DFT results

We ran DFT-r2SCAN on Pb3SSe2 (space group C2/m) (+2.4% biaxial strain in the (001) plane) and found that its atomic volume is 29.2 Å^3/atom.

When PbCd2SeTe2 (space group Imm2) (at 2 GPa) is calculated with DFT (LDA), the atomic volume is 33.4 Å^3/atom.